Computed values

We ran PBEsol on orthorhombic Ti2Al7 (Fmmm) and found that its ΘD (elastic) is 545.5 K.
When orthorhombic C5H3I2N (Fmm2) is calculated with DD-RSH-CAM, the calculated energy gap is 5.4 eV.
We ran TM on tetragonal Mn2RuGa (P4/mmm) (at 8 GPa) and found that its magnetic moment is 0.0 μB per atom. When Mn2RuGa (C1b, F-43m) is measured, the saturation moment per atom is 0.1 μB (cubic film).
We ran HSE06@PBE on orthorhombic Ta3N5 (Cmcm) and found that its calculated energy gap is 2.5 eV.